{"compound": "Fr3PaSe4", "space_group": "#65", "method": "r2SCAN+rVV10 shifted to the HSE06 gap", "static index of refraction (electronic only)": 2.19, "high-frequency dielectric constant": 4.82, "index of refraction at 589 nm": 2.39, "birefringence in the long-wavelength limit": 0.178, "Δn at 589 nm": 0.257, "lowest photon energy with direct absorption coefficient α_dir ≥ 1 μm⁻¹ [eV]": 2.46}
{"compound": "TiPd6Sn", "space_group": "#123", "method": "r²SCAN", "computed Eg^SOC [eV]": 0.00}